Calculated properties

compound  space group  method  density of electronic states g(E) within roughly 0.4 eV on either side of the Fermi level [states/eV per atom]  spin polarisation near the Fermi level [%]  largest atomic spin magnetic moment [μ_B]
hexagonal RhCo  P6̄m2, no. 187  PW91  1.266  -15.64  1.777
trigonal TaMo₂ReS₈  P3m1, no. 156  r2SCAN  0.303  28.71  0.534